{"compound": "ordered InP0.5As0.5", "space_group": "P3m1, no. 156", "system": "neutral P vacancy, 36-atom simulation cell", "method": "HSE03", "remark": "doubtful", "total magnetization of the cell [μ_B]": 0.999}
{"compound": "GeSi5", "space_group": "P-6m2, no. 187", "system": "Ga at the Si position (site 2 of 5), on 1 of 40 sublattice sites", "method": "r2SCAN meta-GGA", "substitutional energy [eV]": 0.3}